DFT results

crystal; space group; case; method; remark; result
Sc₃Ru₃BP₂; No. 189; (101̄0) facet, 16.9 Å film; r2SCAN+SOC; doubtful: it includes the strain energy of another functional's geometry; surface formation energy 2.2 J m-2
RhPtCuAl; No. 216; Ir_Pt defect, 1 in 8; TM; doubtful: the cell isn't fully relaxed; average DOS within approximately ±0.4 eV of the Fermi level 0.521 states/eV per atom